hydroxylated monoclinic HfO₂ (1̄11) facet with 2.3 terminal OH and 2.3 μ-OH groups per nm², Hf atom (in C3H9HfO3; bonded to 3 O, and to 2 O of the surface) of the adsorbed product of the step O-H* + Hf(OMe)4 → O-Hf(OMe)3* + MeOH, surface coverage 0.76 nm⁻² by PBEsol ΔSCF on r2SCAN+rVV10 geometries (remark: its lab check passed, but had no case like this; the product may have lower forms; less sure for a transition metal in a compound) -> Hf 4f7/2 BE shift from the substrate signal 0.01 eV